Calculated properties

Q: What does r²SCAN give for Hf (space group P63/mmc, no. 194) (under uniaxial tension along [10-10], all other stress components relaxed) (remark: past the first instability in r2SCAN)?
A: The elastic strain energy per atom under a tensile strain of 7.5% is 52.4 meV atom⁻¹, the elastic strain energy per atom under a tensile strain of 10% is 86.8 meV atom⁻¹, the elastic strain energy per atom under a tensile strain of 12.5% is 124.3 meV atom⁻¹, the elastic strain energy per atom under a tensile strain of 15% is 163.6 meV atom⁻¹, the elastic strain energy per atom under a tensile strain of 17.5% is 204.5 meV atom⁻¹ and the elastic strain energy per atom under a tensile strain of 20% is 246.5 meV atom⁻¹.

Q: What does r²SCAN give for GeTe (space group R3m, no. 160) (polar rhombohedral structure, in compression along [10-10], other stresses relaxed) (remark: past the first instability in r2SCAN)?
A: The elastic strain energy per atom under a compressive strain of 10% is 56.1 meV atom⁻¹, the elastic strain energy per atom under a compressive strain of 12% is 76.6 meV atom⁻¹, the elastic strain energy per atom under a compressive strain of 14% is 100.3 meV atom⁻¹, the elastic strain energy per atom under a compressive strain of 16% is 128.5 meV atom⁻¹, the elastic strain energy per atom under a compressive strain of 18% is 161.5 meV atom⁻¹ and the elastic strain energy per atom under a compressive strain of 19% is 179.5 meV atom⁻¹.

Q: What does r²SCAN give for ZnS (space group F-43m, no. 216) (under uniaxial tension along [100], all other stress components relaxed)?
A: The elastic strain energy per atom under a tensile strain of 1% is 0.4 meV atom⁻¹, the elastic strain energy per atom under a tensile strain of 2.5% is 2.5 meV atom⁻¹, the elastic strain energy per atom under a tensile strain of 5% is 9.9 meV atom⁻¹, the elastic strain energy per atom under a tensile strain of 7.5% is 22.5 meV atom⁻¹, the elastic strain energy per atom under a tensile strain of 10% is 40.5 meV atom⁻¹ and the elastic strain energy per atom under a tensile strain of 12.5% is 64.1 meV atom⁻¹.

Q: What does r²SCAN give for CoAl (space group Pm-3m, no. 221) (under uniaxial tension along [211], all other stress components relaxed) (remark: run without spin, though a magnetic state lies lower at the highest stress)?
A: The elastic strain energy per atom under a tensile strain of 1% is 1.1 meV atom⁻¹, the elastic strain energy per atom under a tensile strain of 2.5% is 6.9 meV atom⁻¹, the elastic strain energy per atom under a tensile strain of 5% is 26.0 meV atom⁻¹, the elastic strain energy per atom under a tensile strain of 7.5% is 54.1 meV atom⁻¹, the elastic strain energy per atom under a tensile strain of 10% is 89.1 meV atom⁻¹ and the elastic strain energy per atom under a tensile strain of 12.5% is 129.0 meV atom⁻¹.